{"compound": "ZrOS(110) [P2₁3]/Bi₂MoO₆(100) [Pca2₁] heterostructure", "method": "r2SCAN+rVV10 with HSE06 band edges", "valence offset (film less substrate) [eV]": 1.35, "conduction offset (film less substrate) [eV]": 1.78}
{"compound": "I-42d CuInS2(110) on P21/m HfSe3(001)", "method": "r2SCAN+rVV10 with HSE06 band edges", "valence offset (film less substrate) [eV]": -0.33, "conduction offset (film less substrate) [eV]": 0.04}